Compound  System  Method  Remark  Result
(0001)-oriented ruthenium with 5.3 × 10¹⁴ oxygen atoms/cm² added to its bare surface  recoil ejection of O from the surface, kick along the outward normal to the O atom, which has 3 O-Ru bonds to the surface and is outermost, 0.76 nm² cell at 0 K, one trajectory after a recoil of 5.67 eV  r2SCAN molecular dynamics  -  kinetic energy of O along the surface normal at t = 6.82 fs 4.12 eV; kinetic energy of O along the surface normal at t = 15.82 fs 1.85 eV; kinetic energy of O along the surface normal at t = 29.09 fs 0.93 eV; kinetic energy of O along the surface normal at t = 43.62 fs 0.59 eV; kinetic energy of O along the surface normal at t = 64.62 fs 0.40 eV
restructured form of amorphous HfO$_2$ with F  recoil ejection of O from the surface, kick along the outward normal to the O atom, which has 2 O-Hf bonds to the surface and lies 2.49 Å below the highest atom, 1.19 nm² cell at 0 K, one trajectory after a recoil of 13.32 eV  r2SCAN molecular dynamics  a learned potential made the glass  kinetic energy of O along the surface normal at t = 45.45 fs 2.11 eV; kinetic energy of O along the surface normal at t = 56.44 fs 1.85 eV